Sb-substituted Ta(110) with 25% Sb in the first atomic layer | r2SCAN+rVV10 (remark: the added element's arrangement is assumed) | d-band centroid of outermost-layer Ta measured from the Fermi level: 1.04 eV